Calculated properties

formula  case  method  remark  energy relative to the monoclinic film [meV per formula unit]
antipolar Pbca phase of Hf0.5Zr0.5O2 with Al substituted on 12.5% of the cation sites and 3.12% of the O sites vacant for charge compensation  clamped to the polar phase's (111) plane at -2% biaxial strain, in its own lowest orientation, one quasi-random Hf14Zr14Al4O62 cell  HSE06 on r2SCAN+rVV10 geometries  not checked against measurements; the monoclinic phase is strongly distorted  47.1
polar orthorhombic (Pca21) HfO2 with Al on 6.25% of the cation sites and Nb on 6.25% of the cation sites  clamped to the polar phase's (001) plane at +2% biaxial strain, in its own lowest orientation, one quasi-random Hf28Al2Nb2O64 cell  HSE06 on r2SCAN+rVV10 geometries  not checked against measurements  75.3